Simulation summary

optB88-vdW//rev-vdW-DF2 predicts that the reaction 3 Al(CH3CH(CH2)CH3)3(g) + 1/2 [Cu(Me-amd)]2(g) → CuAl2(s) + Al(CH3CH(CH2)CH3)2(Me-amd)(g) + 7 CH3C(CH2)CH3(g) + 7/2 H2(g) (Me-amd: N,N'-dimethylacetamidinate) (remark: this method missed its lab check, putting depositions too far uphill) has a reaction energy (electronic) of 2.62 eV, a reaction free energy at 200 °C with each gas at 1 bar of -3.99 eV, a reaction free energy at 300 °C with each gas at 1 bar of -5.16 eV and a reaction free energy at 400 °C with each gas at 1 bar of -6.34 eV.
harmonic transition-state theory on r2SCAN+rVV10//rev-vdW-DF2 gives breakdown of SiCl(CH3)3 already adsorbed on nickel (111) into SiCl(CH3)2* and CH3* (remark: the same calculation in rev-vdW-DF2 missed its lab check on barriers; a lower path, on which other bonds change too, may exist) a 200 °C forward rate constant, log10(k/s⁻¹) of -3.3, a 300 °C forward rate constant, log10(k/s⁻¹) of -0.7, a 400 °C forward rate constant, log10(k/s⁻¹) of 1.0, a log10 of the reverse rate constant in s⁻¹ at 300 °C, per site at unit coverages of -6.2 and a log10 of the reactive sticking coefficient at 300 °C of -10.9.
r2SCAN+rVV10 gives the band of the antisymmetric N-C stretch of CH3 bonded to N (one mode per cell) at the reacting site after the step N-H* + Mo(NtBu)2(NMe2)2 → N-Mo(NtBu)2(NMe2)* + HNMe2 on NH2/NH-terminated β-Si3N4(0001) (6.0 NH2 nm⁻², 6.0 NH nm⁻²) (lateral cell size 1.5 nm²) (remark: such values missed their lab check in r2SCAN+rVV10; the product may have lower forms) a harmonic vibrational wavenumber ν̃ of 1182 1/cm.
r2SCAN ΔSCF on r2SCAN+rVV10 geometries gives a C atom (in C9H17N2Zr; bonded to H, 2 C and Zr; one of 5 alike) of the adsorbed product of the step N-H* + ZrCp(NMe2)3 → N-Zr(C5H5)(NMe2)2* + HNMe2 on AlN(10-10) with one NH2 adsorbed at each top-layer Al site and one H at each top-layer N site (surface coverage 1.08 nm⁻²) (remark: not checked against measurements; the product may have lower forms) a core-level shift of C 1s relative to C bonded to H, 2 C and Zr in gaseous ZrCp(NMe2)3 of -1.35 eV, an initial-state part of the C 1s shift (relative to C bonded to H, 2 C and Zr in gaseous ZrCp(NMe2)3) of -0.50 eV and a final-state (screening) part of the C 1s shift (relative to C bonded to H, 2 C and Zr in gaseous ZrCp(NMe2)3) of -0.85 eV.
r2SCAN predicts that an O vacancy near the interface of Al2O3 on As-terminated GaAs(001) (5.9 Å into the amorphous Al2O3 from interface 1, the upper As-terminated (001) face of GaAs against Al2O3, total charge +1, reaction: H in the O vacancy → the vacancy + H on a nearby anion) (remark: one path at one site in one model; may include a change elsewhere in the stack; the products have a lower arrangement; only H's modes are counted; not checked against measurements) has a ΔE_ZPE‡ (forward, H) of -0.060 eV, a zero-point energy contribution to the forward reaction barrier for deuterium of -0.043 eV, a change in reverse barrier height due to zero-point energy, H case of -0.168 eV, a zero-point shift of the backward barrier, ²H of -0.119 eV, a zero-point energy of the products minus that of the reactants, with hydrogen of 0.107 eV and a difference in zero-point energy between products and reactants, with deuterium of 0.076 eV.
PBEsol predicts that Zr substituting for Ni at the Σ5 (310)[001] symmetric tilt grain boundary in CsCl-type NiAl (one Zr atom per 0.52 nm² of boundary, pulled along its normal at 0 K with the lateral lattice held, 112-site bicrystal 5.7 Å across at its narrowest with boundaries 13 Å apart) (remark: not checked against measurements; usually a few % past an instability) has a theoretical strength σth (maximum normal stress in tension) of 18.6 GPa.
rev-vdW-DF2 gives the reaction TaHCp2(NH)* → TaCp2(NH)* + H* on N-terminated ε-TaN(10-11) a dTS(Ta-H), breaking bond of 2.79 angstrom, a transition-state imaginary-mode wavenumber with immobile slab atoms, sign dropped of 541 1/cm, a q_Bader(ads) at the TS of -1.20 e and a ZPE correction to the forward barrier of -0.06 eV.
r2SCAN gives a Ga atom (neighbours O at 1.94, 1.94, 2.00 and 2.09 Å; nearest metal Zn at 2.90 Å; 1.97 Å from the defect) with the most spin in its sphere at an O vacancy with two H 2.4 and 2.7 Å away (charge +1; as H2; the missing O was bonded to 1 In, 1 Ga and 1 Zn; the metals nearest to the vacant site are Ga at 2.0 Å, Zn at 2.0 Å, In at 2.9 Å, Ga at 3.1 Å and Ga at 3.2 Å) in amorphous In-Ga-Zn oxide (In:Ga:Zn = 1:2:1) (remark: not checked against measurements; a learned potential made the glass; this method's Ga and In couplings were 30 to 70% too small in two measured radicals; the isotropic part lacks core polarization; this form is never the stable one in HSE06) an a_iso for ⁶⁹Ga of 2036 MHz, a ⁶⁹Ga principal hyperfine coupling (smallest in magnitude) of 1967 MHz, an intermediate-magnitude ⁶⁹Ga A-tensor principal component of 1968 MHz and a largest-magnitude principal component of the gallium-69 hyperfine interaction of 2175 MHz.
r2SCAN+rVV10 gives the band of the C-C stretch of CH bonded to two C and Ru (the lower in wavenumber of 2 such; one mode per cell) at the reacting site after the step RuCp2 → Ru(C5H5)* + C5H5* on bare (111)-oriented Rh (lateral cell size 1.0 nm²) (remark: such values missed their lab check in r2SCAN+rVV10; the product may have lower forms) a harmonic vibrational wavenumber ν̃ of 1126 1/cm and a harmonic band position after H → D exchange of 1069 1/cm.
r2SCAN+rVV10 gives the reaction HCl(g) → Cl(surface) + 1/2 H2(g) on Cl-covered GaN(10-10) at a coverage of 8.1 Cl atoms/nm², starting from the clean surface (lateral cell area of 0.99 nm²) (remark: not checked against measurements; a rebuilt layer, which a real surface needn't reach) a cumulative average reaction energy up to this coverage, starting from zero of -0.72 eV.
HISS predicts that O_i near the a-La2O3/a-SiO2 interface (4.8 Å into the amorphous SiO2 from interface 2, bonded to 1 O + 1 Si at charge 0, bonded to 2 Si at charge -2, Fermi level at the VBM of amorphous La2O3, against O2 molecules) (remark: one site in one model; includes a wider rearrangement of the stack; the defect moves or rebonds away from this site; not converged with the cell's size; its depth differs with its charge; not checked against measurements) has a formation energy, charge state -2 of 3.55 eV.
r2SCAN predicts that the N-Sr pair (NO–SrHf) in HfZrO4 (HZO) in No. 7 (atomically ordered alloy, global-minimum geometry for each charge state q) (remark: not checked against measurements) has a lowest eigenvalue of the elastic dipole tensor in charge state +1, with the Fermi level at the VBM (positive for lattice expansion) of 14.6 eV, an intermediate principal value of the force dipole tensor (elastic dipole, positive for dilation of the crystal) in the +1 charge state, EF at the valence band top of 18.5 eV and a maximum principal elastic dipole, charge +1, EF − E_VBM = 0 (positive for expansion) of 26.8 eV.
PBEsol on r2SCAN geometries predicts that amorphous Ru50Zr50 with one Zr atom replaced by Nb (avg. over sites) (remark: not checked against measurements; a learned potential made the glass; only 1 site gave a value; sites were chosen for an easy hop of the host's atom) has a binding energy to a neighboring Zr vacancy (positive = attractive) of -0.11 eV and a vacancy-mediated migration barrier into an adjacent Zr vacancy of 0.51 eV.
HSE06 predicts that Ca incorporated on the Ga sublattice (CaGa) in GaAs (gallium arsenide) (most stable configuration of each charge state) has a V_rel (q = -1, EF = VBM) of 21.5 Å³, a relaxation volume ΔV_rel of the -1 charge state, Fermi energy at the conduction band edge of 2.7 Å³, a slope of defect formation energy vs. (001) biaxial tensile strain, charge state -1, Fermi level at VBM of -111 meV/% and a dE_f/dε (uniaxial stress ∥ [110], tensile ε > 0, q = -1, EF = E_VBM) of -54 meV/%.
r2SCAN + transition-state theory with a kT/h prefactor gives a regular Si-O bond near the interface of SiO2 on Si(001) (0.5 Å into the Si from interface 1, total charge 0, reaction: Si-O + H2O → Si-OH + H-O) (remark: one path at one site in one model; not checked against measurements) a lg(kf/s⁻¹), ZPE-corrected, at 125 °C of -5.1, a lg(kf/s⁻¹), ZPE-corrected, at 400 °C of 2.5, a log10 of the ZPE-corrected reverse rate constant in s⁻¹ at 125 °C of 4.3 and a log10 of the ZPE-corrected reverse rate constant in s⁻¹ at 400 °C of 8.0.
HSE06 gives Zn on Ga's site next to a vacancy of Ga in InGaZnO4 in P2/m (with its cations ordered, net spin 1 μB at charge -1 and 0 μB at charge -2) (remark: one charge is never the lowest (negative U); the spin is unsure; the pair isn't bound at some charges) a (-/2-) thermodynamic transition level above the valence band edge of 2.26 eV and a (-/2-) thermodynamic transition level below the conduction band edge of 0.76 eV.
PBEsol ΔSCF on r2SCAN geometries predicts that the B-Mg pair (BN–MgB) in hexagonal boron nitride (at the measured lattice, charge -1, atom: B with 3 B at 1.62 to 1.87 Å, part of the defect) (remark: such values missed their lab check, which had only other elements) has a B 1s core-electron binding energy shift (ΔCEBE) relative to the pristine lattice of -3.33 eV.
HSE06 predicts that the C–vacancy pair (CGe–VGe) in Ge (germanium) (at the measured lattice, charge -3, spin 1/2, about Cs symmetry, nucleus: Ge with 4 Ge at 2.44 to 2.48 Å, 3.55 Å from the atom with the most spin) (remark: the isotropic part lacks core polarization) has a ⁷³Ge isotropic HF parameter a of -13.4 MHz and a ⁷³Ge dipolar hyperfine constant T (A∥ = a_iso + 2T) of -2.57 MHz.
PBEsol ΔSCF on r2SCAN+rVV10 geometries gives an F atom (bonded to Si; one of 2 alike) of intact adsorbed SiF4 on F-terminated monoclinic HfO2(001) (7.6 bridging F/nm²) (surface coverage 0.95 nm⁻²) (remark: not checked against measurements; one of several forms of this termination; the surface is metastable, as it has a lower form; at best metastable, as a reacted form is lower) a ΔBE(F 1s) vs. F bonded to Si in SiF4(g) of -2.43 eV.
HSE06 predicts that the Be-vacancy pair (BeGa–VO) in monoclinic gallium oxide (charge 0, spin 1/2, on the Ga site with 4 O at a mean 1.84 Å and the O site with 3 Ga at a mean 1.91 Å, about Cs symmetry, nucleus: Ga with 4 O at 1.83 to 1.88 Å, 3.42 Å from the atom with the most spin) (remark: this charge is never the stable one) has an e²qQ/h for ⁶⁹Ga of 16.7 MHz, an EFG asymmetry parameter η of 0.53, a Voronoi spin population of the atom of 0.015 electrons, a Ns↑ − Ns↓ in the atom's PAW sphere of 0.007 electrons, a local p-channel spin population (PAW-sphere projection) of 0.006 electrons and a d-projected spin magnetization within the atom's PAW sphere of 0.001 electrons.
spin-polarized r2SCAN+rVV10 on geometries relaxed without spin gives an MFM capacitor at V = 0 (film: Pca21 Hf0.5Zr0.5O2 (001), both electrodes: W (110)) (8 cation planes thick, ordered alloy, bcc W strained to fit the film, abrupt single-domain model, polarization counted from cubic fluorite, with Ru in place of the metal of the electrode's first plane at its top interface, at the bottom electrode) (remark: the same calculation in r2SCAN+rVV10 missed its lab check; an electrode reconstructed; includes any change in the interface's bonding) a change in electron barrier height on polarisation reversal (pointing away from the electrode minus towards it) of -0.42 eV.
HSE06-D3(BJ) gives the band of the bend of OH bonded to Si (mixed with the Si-O stretch of OH bonded to Si; motion of the slab's own bonds; 4 modes per cell) at the reacting site after the step O-SiMe3* + SiCl4 → O-SiCl3* + SiMe3Cl (earlier: SiMe3(NMe2) binds at O-H and loses NMe2 as HNMe2) on α-cristobalite SiO2(101) slab bearing 4.9 single silanols (≡Si-OH) per square nanometer of surface (lateral cell size 1.6 nm²) (remark: not checked against measurements; the product may have lower forms) a per-cell infrared absorption intensity for light polarized normal to the surface of 330 km/mol.
HSE06 gives a V_O–2F complex near the Si4O5N2/Si(001) interface (0.6 angstroms inside the silicon from interface 2) (remark: one site in one model; one charge is only metastable; a nearby site is lower; a lower state of another sort isn't counted; this method missed its lab check) a thermodynamic charge-state transition energy (+2/0) from the top of the silicon valence band of -0.18 eV.
r2SCAN ΔSCF on r2SCAN+rVV10 geometries predicts that a surface Ti atom (bonded to 5 N, and to Si of the adsorbate; 0.1 Å below the adsorbate-free surface's top heavy atom; one of 2 alike) beside the adsorbed product of the step Si2Cl6 → SiCl3* + SiCl3* (SiCl3 = trichlorosilyl) on clean (100)-oriented TiN surface (surface coverage 0.86 nm⁻²) (remark: its lab check passed, but had no case like this; its calibration, in a metal, may not carry over; the product may have lower forms) has an EB(Ti 2p3/2) (EF = 0, calibrated to one experimental line) of 454.77 eV.